{"formula": "tellurium", "sg": "Cmmm, No. 65", "xc": "r2SCAN meta-GGA", "density of states within about 0.2 eV of the Fermi level [states/eV per atom]": 0.520, "mean Fermi velocity [10⁵ m/s]": 16.54}
{"formula": "Cd₃S₂Se", "sg": "P3m1, No. 156", "xc": "DFT (PBEsol)", "lattice constant a [Å]": 4.187, "lattice constant c [Å]": 20.49}
{"formula": "H4FeO2Cl2", "sg": "C2/m", "case": "neutral Cl vacancy, 36-atom cell", "xc": "DFT (PBE)", "net spin moment of the cell [μB]": 15, "largest spin moment on one atom [μB]": 3.199}
{"formula": "bcc iron(001) surface", "case": "slab thickness = 9.9 Å", "xc": "DFT (PBE)", "surface energy [J/m2]": 2.55, "experimental value": "Fe (δ, Im-3m): mean surface energy = 2.08 J/m² (at the melting point)"}
{"formula": "La4HfTi3O14", "sg": "R-3m", "xc": "r2SCAN meta-GGA", "hole mass (harmonic mean over directions) [m_e]": 0.693, "energy of mixing from La2Ti2O7 and La2Hf2O7 in the Fd-3m structure [meV/atom]": 2.185}
{"formula": "Ba₃Sr", "sg": "Fm3̄m, No. 225", "case": "neutral point defect Sr_Ba (next to 8 Ba), cell size N_atoms = 32", "xc": "SCAN", "density of states within about 0.4 eV of the Fermi level [states/eV per atom]": 1.357}
{"formula": "VSn3O8", "sg": "Immm", "xc": "DFT (PBE)", "net moment [μB/atom]": 0.08}
{"formula": "MgScAlO₄(112̄0) surface", "sg": "R3m, No. 160", "case": "slab thickness = 8.1 Å", "xc": "DFT (PBE)", "ionization energy [eV]": 5.59}
{"formula": "Ti2SiGe", "sg": "C2/m", "case": "(100) surface, 8.7 Å film", "xc": "MACE-MPA-0 (machine-learned potential)", "surface energy [J/m2]": 1.05}
{"formula": "In2GaAl3Sb6", "sg": "Cm", "xc": "r2SCAN meta-GGA", "mean distance from Sb to its 4 nearest neighbours [Å]": 2.728}
{"formula": "Cd6S3SeTe2", "sg": "P3m1", "case": "neutral Se-on-Te antisite (site 1 of 2), 36-atom cell, from the pure elements", "xc": "SevenNet-0 (machine-learned potential)", "defect formation energy [eV]": -0.40}
{"formula": "ScPdZnAl(110) surface", "sg": "F4̄3m, No. 216", "case": "slab thickness = 11.3 Å", "xc": "DFT (PBE)", "density of states within about 0.2 eV of the Fermi level [states/eV per atom]": 0.532}
{"formula": "tetragonal titanium hydride(101) surface", "case": "slab thickness = 5.1 Å", "xc": "DFT (PBE)", "work function [eV]": 4.15}
{"formula": "Ca2MgNi3H9", "sg": "P-3m1", "xc": "DFT (PBEsol)", "volume [Å³/atom]": 8.0}
{"formula": "VSnS4", "sg": "C2/m", "case": "sheet, 2 layers", "xc": "rVV10", "remark": "doubtful: the cells may differ in a second way, such as a distortion that only some of them made, so their differences needn't come from the stated change", "work function [eV]": 6.16}
{"formula": "TaNbN₂(010) surface", "sg": "Pmm2, No. 25", "case": "slab thickness = 7.3 Å", "xc": "DFT (PBEsol)", "density of states within about 0.2 eV of the Fermi level [states/eV per atom]": 0.535}
{"formula": "MoSeTe", "sg": "P6₃mc, No. 186", "case": "neutral point defect Vac_Mo, 24-atom supercell, referenced to the pure elements", "xc": "PET-MAD-S 1.6 (machine-learned potential)", "remark": "doubtful: it includes the strain energy of another functional's geometry", "defect formation energy [eV]": 3.24}
{"formula": "RuIrO4", "sg": "Cmmm", "case": "N substituting for O (next to 2 Ir and 1 Ru), under -1.5% of biaxial strain in the (100) plane ({110} on the underlying tetragonal axes), 1 in 16", "xc": "LAK", "density of states within about 0.4 eV of the Fermi level [states/eV per atom]": 0.437}
{"formula": "Si₂CGe", "sg": "Cm, No. 8", "case": "point defect B_C (site 1 of 3), B doping level: 11.1%", "xc": "DFT-LDA", "density of states within about 0.4 eV of the Fermi level [states/eV per atom]": 0.110}
{"formula": "InAlN₂(110) surface", "sg": "I4̄2d, No. 122", "case": "slab thickness = 6.6 Å", "xc": "PBE0@PBE", "theoretical band gap [eV]": 2.75, "experimental value": "Al0.5In0.5N (alloy, wurtzite, P63mc): optical gap = 2.56 eV (film, sputtered on sapphire, degenerate n-type 10^20-10^21 cm-3, Burstein-Moss shifted)"}
{"formula": "InGa2As3", "sg": "Imm2", "case": "(010) surface, 6.2 Å film", "xc": "r2SCAN meta-GGA", "remark": "doubtful: it includes the strain energy of another functional's geometry", "surface energy [J/m2]": 0.70}
{"formula": "δ-gallium selenide", "sg": "P6₃mc, No. 186", "case": "isolated sheet, 3 layers thick", "xc": "r2SCAN+D3(BJ)-ATM", "hole mass (harmonic mean over directions) [m_e]": 2.062}
{"formula": "rutile HfO2", "sg": "P42/mnm", "case": "(001) surface, 14.6 Å film", "xc": "r2SCAN meta-GGA", "electron affinity [eV]": 1.63, "experimental value": "HfO2 (phase not stated): electron affinity = 2.7 eV"}
{"formula": "wurtzite tin carbide", "case": "neutral point defect Vac_C, 36-atom simulation cell, Sn-rich chemical potentials", "xc": "DFT (PBEsol)", "defect formation energy [eV]": 2.22}